Calculated properties

Compound, Space group, lab value, Theory, Result
α-cesium lead iodide, No. 221, -, GGA-PBE, crystal density 4.58 g/cc; energy above the lowest-energy combination of other phases 34 meV per atom; crystal binding energy relative to isolated atoms 2.54 eV per atom
monoclinic MgBaLi3, No. 8, -, r²SCAN, crystal density 2.02 g/cc; crystal binding energy relative to isolated atoms 1.71 eV per atom; total density of states (TDOS) at EF 0.543 per eV per atom
cubic Cu4TiSc, No. 216, -, r²SCAN, crystal density 6.76 g/cc; crystal binding energy relative to isolated atoms 4.14 eV per atom; total density of states (TDOS) at EF 1.00 per eV per atom
Cs2CuSb, C2/m, -, r²SCAN, crystal density 4.45 g/cc; energy above the lowest-energy combination of other phases 61 meV per atom; crystal binding energy relative to isolated atoms 2.33 eV per atom
cubic PbLuLi, No. 216, -, r²SCAN, crystal density 9.31 g/cc; energy above the lowest-energy combination of other phases 234 meV per atom; crystal binding energy relative to isolated atoms 3.24 eV per atom; total density of states (TDOS) at EF 0.12 per eV per atom
tetragonal CoHgCsF6, No. 119, -, r2SCAN+U, crystal density 5.39 g/cc
rhombohedral CrTlSe2, No. 166, -, r²SCAN, crystal density 7.29 g/cc; energy above the lowest-energy combination of other phases 8 meV per atom; crystal binding energy relative to isolated atoms 3.37 eV per atom; total density of states (TDOS) at EF 0.11 per eV per atom
orthorhombic RbGeBr3 (rubidium germanium bromide), No. 33, -, r²SCAN, crystal density 3.69 g/cc; energy above the lowest-energy combination of other phases -12 meV per atom; crystal binding energy relative to isolated atoms 2.92 eV per atom
PdPtRh2Te4, P-3m1, -, r2SCAN+rVV10, crystal density 10.20 g/cc; crystal binding energy relative to isolated atoms 4.35 eV per atom; total density of states (TDOS) at EF 0.599 per eV per atom
hexagonal BiCaCs, No. 194, -, r2SCAN+rVV10, crystal density 4.55 g/cc; crystal binding energy relative to isolated atoms 2.54 eV per atom
rhombohedral HgRbI3, No. 148, -, r²SCAN, crystal density 4.38 g/cc; crystal binding energy relative to isolated atoms 1.83 eV per atom
tetragonal TiZnBa3N4, No. 129, -, r²SCAN, crystal density 5.57 g/cc; energy above the lowest-energy combination of other phases 11 meV per atom; crystal binding energy relative to isolated atoms 4.50 eV per atom
tetragonal AlGaAs2, No. 115, -, r²SCAN, crystal density 4.49 g/cc; energy above the lowest-energy combination of other phases 2 meV per atom; crystal binding energy relative to isolated atoms 3.58 eV per atom
Rb2LiAlF6, P-3m1, -, r²SCAN, crystal density 3.63 g/cc; energy above the lowest-energy combination of other phases 24 meV per atom; crystal binding energy relative to isolated atoms 4.64 eV per atom
cubic RhSm, No. 221, -, r²SCAN, crystal density 9.98 g/cc; energy above the lowest-energy combination of other phases 12 meV per atom; total density of states (TDOS) at EF 0.58 per eV per atom
trigonal Al3PdNi, No. 164, -, r²SCAN, crystal density 5.54 g/cc; crystal binding energy relative to isolated atoms 4.61 eV per atom; total density of states (TDOS) at EF 0.235 per eV per atom
orthorhombic NiZrB4, No. 65, -, r²SCAN, crystal density 6.03 g/cc; energy above the lowest-energy combination of other phases 9 meV per atom; crystal binding energy relative to isolated atoms 6.46 eV per atom; total density of states (TDOS) at EF 0.29 per eV per atom
Eu2PBr, R-3m, -, r2SCAN+rVV10, crystal density 6.08 g/cc; energy above the lowest-energy combination of other phases -50 meV per atom; crystal binding energy relative to isolated atoms 4.28 eV per atom; total density of states (TDOS) at EF 0.40 per eV per atom
cubic CdRh, No. 221, -, r²SCAN, crystal density 10.98 g/cc; energy above the lowest-energy combination of other phases 36 meV per atom; crystal binding energy relative to isolated atoms 3.37 eV per atom; total density of states (TDOS) at EF 0.60 per eV per atom
orthorhombic Pt3Mn2ZrSb3, No. 21, -, r²SCAN, crystal density 10.19 g/cc; crystal binding energy relative to isolated atoms 4.86 eV per atom; total density of states (TDOS) at EF 0.141 per eV per atom
AlTa4C3 MAX phase, -, "density 13.2 g/cm³ (β (413 MAX phase), theoretical density from lattice parameters)", GGA-PBEsol, crystal density 12.95 g/cc; total density of states (TDOS) at EF 0.34 per eV per atom
tetragonal NiThP, No. 129, -, r²SCAN, crystal density 9.72 g/cc; energy above the lowest-energy combination of other phases 287 meV per atom; crystal binding energy relative to isolated atoms 5.67 eV per atom; total density of states (TDOS) at EF 0.42 per eV per atom
monoclinic VLi5O4F, No. 8, -, r²SCAN, crystal density 2.82 g/cc; energy above the lowest-energy combination of other phases 65 meV per atom; crystal binding energy relative to isolated atoms 4.70 eV per atom
trigonal CrIn3Te5, No. 156, -, r2SCAN+rVV10, crystal density 5.77 g/cc; energy above the lowest-energy combination of other phases 28 meV per atom; crystal binding energy relative to isolated atoms 3.10 eV per atom